| crystal | symmetry | theory | result |
|---|---|---|---|
| neodymium sulfide iodide | R-3m, No. 166 | r2SCAN+rVV10 shifted to the HSE06 gap | refractive index extrapolated to infinite wavelength 2.25; electronic contribution to the dielectric constant 5.05; index of refraction at 589 nm 2.35; long-wavelength Δn 0.054; birefringence Δn at 589 nm 0.067; constringence 16 |
| Sb4Te3 | R-3m, No. 166 | r2SCAN+rVV10 | C11 82.8 GPa; C12 23.3 GPa; C13 23.2 GPa; C33 32.5 GPa; C44 31.2 GPa; C14 17.1 GPa |
| Cs2WF6 | P-3m1, No. 164 | r2SCAN+U | valence band effective density of states Nv at 300 K 1.7e+21 cm^-3; spacing between the uppermost valence band and the next one of like spin 0.00 eV |
| HfMn5Al7 | Imm2, No. 44 | DFT (r2SCAN) | volume per atom 15 Å3/atom |